Calculated properties

- Si-doped m-HfO2 (P21/c), 6.25 cat% Si, clamped to the polar phase's (001) plane at 0% biaxial strain, in its own lowest orientation, one quasi-random Hf30Si2O64 cell: r2SCAN+rVV10 mean Born dynamical charge of Si 4.12 e, mean Born dynamical charge of Hf 5.13 e, mean Born dynamical charge of O -2.53 e